Simulation summary

TiVSi4 [Amm2] | DFT (PBEsol) | mean atomic volume: 13.3 Å³ per atom